First-principles data

Compound  Space group  experiment  Functional  Remark  Formation enthalpy [eV per atom]
Ti3Mo3C4N2  P4mm  -  hybrid DFT (HSE06)  -  -0.6
Ti4Si3Ge  Cm  -  DFT-PBEsol  -  -0.8
rock-salt GeSe  Fm-3m  GeSe (Pnma): formation enthalpy -50.3 kJ/mol, or -0.261 eV/atom (298.15 K, fluorine combustion calorimetry)  LAK  -  0.0
Al9WNbZr  #42  -  SG4  doubtful: it includes the strain energy of another functional's geometry  -0.3
Rh2Ti5Ta  #115  -  DFT-PBEsol  -  -0.4
Cu5Ag  #155  -  optB88-vdW  doubtful: it includes the strain energy of another functional's geometry  0.1
ZnAu2Pt  #119  -  hybrid DFT (HSE06)  -  -0.3
CdK2SiTe4  #121  -  SCAN  -  -0.7
InRh2Mg  #225  -  PET-OMat-S (machine-learned potential)  -  -0.5
RuMoVTi  #216  -  DFT (r2SCAN)  -  -0.4
GaPtYSc  #38  -  r²SCAN+SOC  -  -1.0
Nb2Ta2C3  #160  -  r²SCAN+rVV10  -  -0.7
GaZn2Ag4  #65  -  DFT-PBEsol  -  0.0
CdCu2SiSe4  #121  -  PBEsol+D3(BJ)  doubtful: it includes the strain energy of another functional's geometry  -0.2
Nb2N2SO  P-1  -  MACE-MPA-0 (machine-learned potential)  -  -1.2
ZnAgNiY  #160  -  DFT (r2SCAN)  -  -0.3
KLiO  Cmce  -  MACE-MPA-0 (machine-learned potential)  -  -1.5
KCs2Br3  #164  -  DFT (LDA)  doubtful: it includes the strain energy of another functional's geometry  -2.0
Ba2SrAl2AsP3  Cm  -  SevenNet-0 (machine-learned potential)  -  -1.0
As4Se3SCl4  Cm  -  rSCAN  doubtful: it includes the strain energy of another functional's geometry  -0.4
K2SF6  #225  -  hybrid DFT (HSE06)  -  -2.1
Be2PN3  #36  -  rMS-RPBEl  -  -0.9
HfAl5  Cmmm  -  DFT-PBEsol  -  -0.2
HfCoP  P-62m  -  DFT-PBEsol  -  -1.1